First-principles data

DFT-LDA gives Ru2LiNaSe6 [C2, no. 5] a theoretical energy band gap of 0.00 eV. HSE06@PBE gives HfZnSe3 [R-3, no. 148] (6 GPa) a theoretical energy band gap of 1.31 eV. GGA-PBEsol predicts that Cr3Ge [Fm-3m, no. 225] (under biaxial strain of +0.5% in the (111) plane) has a theoretical energy band gap of 0.00 eV. Measurements on unstrained Cr3Ge (A15, Pm-3n) find a band gap of 0 eV (a metal, no gap). PBEsol+SOC gives Cu2Pt3Mo [P4/mmm, no. 123] (+1% (001) biaxial strain, out-of-plane dimension fixed) a theoretical energy band gap of 0.00 eV. HSEsol gives NaVF3 [Imma] a theoretical energy band gap of 2.45 eV. r²SCAN gives CuCo8Hf3 [R3m, no. 160] a theoretical energy band gap of 0.00 eV. r²SCAN predicts that Pd2PuSi2 [I4/mmm, no. 139] (under biaxial strain of +1.6% in the (110) plane) has a theoretical energy band gap of 0.00 eV. HISS+SOC predicts that Zn2PbMgSe2S2 [Cm, no. 8] has a theoretical energy band gap of 1.98 eV.